First-principles data

Q: What does r2SCAN meta-GGA give for ordered Nb0.5Ta0.5B (space group Pmc21, orthorhombic)?
A: The crystallographic density Dx is 10.82 g/cm3, the average nearest-neighbor distance is 2.144 angstrom, the unit cell dimension a is 3.168 angstrom, the b-axis lattice constant is 4.672 angstrom, the c-axis lattice parameter is 6.129 angstrom and the average of the 7 shortest interatomic distances from the Ta site is 2.429 angstrom.